DFT results

[PBEsol] NaRa2O6Br [Fm-3m], on the lattice of NaRa2O6I (remark: doubtful: two programs disagree under PBEsol): calculated band gap = 0.7 eV
[GAM] YCo2B2 [I4/mmm] (remark: doubtful: it relaxed to a cell whose proportions differ from the given one's by over 8%): calculated band gap = 0.0 eV
[PBEsol+D4] wurtzite GaN [P63mc], +2.25% shear strain between [1-100] and [11-20]: energy relative to the unstrained cell = 1.921 meV/atom, shear stress = 2.451 GPa
[SCAN0] B7NSb6 [R3]: calculated smallest direct gap = 3.113 eV
[PET-OMAD-S (machine-learned potential)] ZrOsIrAl [F-43m]: bulk modulus = 220 GPa
[r2SCAN] GaScYN3 [P3m1]: formation energy = -1.4 eV per atom
[vdW-DF3-opt2] MgYCu2Ga2 [P-3m1]: density of states within about 0.2 eV of the Fermi level = 0.503 states/eV per atom
[TM] Pd4LaSrAs4 [Cmmm] (remark: doubtful: it includes the strain energy of another functional's geometry): formation energy = -0.9 eV per atom